First-principles data

[transition-state theory on r2SCAN+rVV10 (no better than guessing on published processes)] clean platinum (111) versus OH-terminated amorphous HfO2 (6.7 OH/nm²), initial uptake of tetrakis(dimethylamido)hafnium after the inhibitor butanethiol (100 Pa; a layer with a one-molecule gap in each cell wherever it stays), P_prec = 10 Pa (remark: this method missed its lab check on sticking probabilities; first steps on ideal surfaces, not a film's selectivity; one patch of a glass that a learned potential made; this approach missed its lab check on selectivity; uptake on HfO2 is rough; uptake on Pt(111) is rough): orders of magnitude by which uptake on Pt(111) is faster than on HfO2 at 150 °C = -21.5, orders of magnitude by which uptake on Pt(111) is faster than on HfO2 at 250 °C = -19.1